HgS (P63mc) by hybrid DFT (HSE06) → calculated Eg 0.4 eV; vs experimental value: HgS (red HgS, P3121): band gap = 2.1 eV
LiGeTaO₅ (C2/c) by hybrid DFT (HSE06) → calculated Eg 5.5 eV
ordered Mg₇Sn₀.₁₂₅Si₀.₈₇₅N₆ (F222) by hybrid DFT (HSE06) → calculated Eg 2.7 eV
cubic perovskite CsHgF₃ by hybrid DFT (HSE06) → calculated Eg 2.4 eV
NaZnAs (P4/nmm) by r2SCANh → calculated Eg 1.4 eV
Ca₅Nb₄O₁₅ (P3̄m1) by hybrid DFT (HSE06) → calculated Eg 4.0 eV
Ca₁₂PtV₇O₃₂ (P1) by hybrid DFT (HSE06) → calculated Eg 2.1 eV
Mg₃NF₃ (Pm3̄m) by hybrid DFT (HSE06) → calculated Eg 5.4 eV